| formula | space group | system | functional | remark | result |
|---|---|---|---|---|---|
| InFeGaF6 | C2, #5 | - | HISS | doubtful: the k-points may have missed a band edge, or a crossing of bands | calculated energy gap 4.95 eV |
| ScGeTaO6 | P42nm, #102 | - | DFT-PBEsol | - | minimum optical phonon frequency ω_min at the Γ point (imaginary modes negative) 77.16 cm-1; direction-averaged optical dielectric constant 5.073; n_avg (long-wavelength limit, mean over directions) 2.252; birefringence (ne − no) 0.121 |
| Bi2LaGaO6 | R3, #146 | - | DFT-PBEsol | - | CBM effective mass 0.93 m0 |
| Na4Y2ScInS8 | C2/m, #12 | +2% (100) biaxial strain | DFT (r2SCAN) | - | lowest photon energy hν with α ≥ 10 μm⁻¹ 3.011 eV; 589 nm reflectivity 19.04 %; optical constant n at 589 nm 2.546; absorption index k at 589 nm 0.066; optical constant n at 193 nm 2.283; absorption index k at 193 nm 1.654 |
| Fe3PbTe2 | P63/mmc | - | rVV10 | - | D(E) averaged from about 0.4 eV below to about 0.4 eV above EF 0.811 states/eV per atom; spin polarisation in the vicinity of the Fermi level -19.22 %; shear modulus (VRH average) 17.60 GPa; E_VRH 46.65 GPa; C11 106.8 GPa; C12 77.36 GPa |
| CsMnFeCl6 | P-31m, #162 | - | DFT-PBEsol | - | E_f -1.19 eV atom⁻¹ |
| C54 RuAl2 | - | -2% (001) biaxial strain | DFT-PBEsol | - | mean atomic volume 13.3 Å3/atom |
| Co2NiGa | P4/mmm | - | MACE-MPA-0 (machine-learned potential) | - | minimum optical phonon frequency ω_min at the Γ point (imaginary modes negative) 116.7 cm-1 |
| AgZnTe2 | Fdd2, #43 | - | hybrid DFT (HSE06) | - | calculated energy gap 0.00 eV |
| MgSnSb2O8 | C2/m, #12 | - | r2SCAN-L | - | mean atomic volume 13.5 Å3/atom |
| C6H11AuCl2S3 | P212121 | -1% uniaxial strain along [001] | DD-RSH-CAM | - | calculated energy gap 6.27 eV |
| SrSbAsO6 | P-31m, #162 | - | DFT (r2SCAN) | - | E_f -2.02 eV atom⁻¹ |